Computed values

Crystal & Symmetry & Case & Theory & Result \\
\hline
AgLaSeSO8 & P3m1, trigonal & under biaxial strain of -1.2% in the (0001) plane & r²SCAN & calculated smallest direct gap 3.175 eV \\
C2H6Hg & P21/c, monoclinic & at 2 GPa & HSE06+D3 & calculated smallest direct gap 5.345 eV; hole mass (harmonic mean over directions) 1.764 m_e \\
Pb4CdS4Se & R3m, rhombohedral & uniaxially strained by +1.5% along [11-20] & GW (G0W0@r2SCAN) & calculated smallest direct gap 0.935 eV \\
Ca4Mg2As2BiSb & Cm & -0.5% uniaxial strain along [001] & HSE06 & calculated smallest direct gap 1.659 eV \\
C52H62Si2 & P-1, triclinic & at 3 GPa & HSE06+D3(BJ) & calculated smallest direct gap 0.789 eV \\
Mg2SnSi2O8 & C2/m & - & HSE06 & calculated smallest direct gap 5.842 eV; hole mass (harmonic mean over directions) 2.757 m_e \\
Ag3KRb2Sb2 & R-3m, rhombohedral & under biaxial strain of +2% in the (10-10) plane & B3LYP & calculated smallest direct gap 2.418 eV \\
C10H12N2 & Cc, monoclinic & at 1 GPa & LDA & calculated smallest direct gap 2.630 eV \\